Simulation summary

[r2SCAN] β-BaZn2As2 in I4/mmm, (101) surface, ending in As over Zn: out-of-plane displacement of outer arsenic atoms (positive away from the slab centre) = 0.00 angstrom
[HSE06] Sr2GdSbO6 in P21/c, (1 0 -1) face, top layer O, then O and O, from the bulk band edges: ionization potential = 6.86 eV
[RPA+ on HSE06's orbitals] diamond-cubic germanium, Mn interstitial migration, 2+ charge state, unpaired electrons: 5 (remark: The program warned of gap_may_close): migration energy Em for 3D transport = 0.59 eV
[HSE06] BiScS3 in P21/m, (001) surface, ending in S over Bi, from the bulk band edges: electron affinity = 4.40 eV
[HSE06] 2H-tungsten disulphide in P63/mmc, N–O complex (N(S)–O(S)): total magnetic moment in charge state -1 = 0 Bohr magnetons
[r2SCAN with HSE06 band edges] BeGeP2 in I-42d, O atom occupying a P lattice site: (+/0) thermodynamic transition level above the valence band edge = 0.33 eV, (+/0) thermodynamic transition level below the conduction band edge = 1.29 eV, (0/−) thermodynamic transition level above the valence band edge = 1.05 eV, (0/−) thermodynamic transition level below the conduction band edge = 0.57 eV
[HSE06] β-gallium(III) oxide in C2/m, Hf–N complex (Hf(Ga)–N(O)) (remark: shallow levels aren't counted): highest charge state in which the defect is stable = 3 e, lowest stable q = 0 e
[r2SCAN with HSE06 band edges] Ba2BiSbO6 in R-3, K atom occupying a Ba lattice site: (0/−) thermodynamic transition level above the valence band edge = 0.01 eV, (0/−) thermodynamic transition level below the conduction band edge = 2.85 eV
[r2SCAN+rVV10 with HSE06 band edges] RhSF in P3m1, Br on S's site: zero-phonon line for hole capture in charge state 0 = 1.33 eV, Franck-Condon shift dFC for capture of a hole by a center of charge 0 = 0.44 eV, mean phonon energy Eph for capture of a hole by the 0 charge state = 25 meV, lower-bound Huang-Rhys factor for capture of a hole by the defect with charge 0 = 17.6, ΔEb (classical, nonradiative hole capture, q = 0) = 0.45 eV, PL band maximum ħω_max for radiative capture of a VBM hole in charge state 0 = 0.89 eV
[r2SCAN+rVV10 with HSE06 band edges] Rb6InP3S14 in C2/c, As atom occupying a S lattice site, site 8f at 0.13 0.39 0.24: number of unpaired spins in charge state +1 = 0.00, number of unpaired spins in charge state 0 = 1, number of unpaired spins in charge state -1 = 0.00
[r2SCAN] InAl3N4 in Cm, self-trapped hole (remark: no self-trapped carrier was found): polaron stabilization energy = 0.00 eV
[r2SCAN+rVV10] PtGe2Te2Se2 in C2/m, (0 0 1) face, top layer Se, then GeTe, from the bulk band edges: electron affinity = 5.14 eV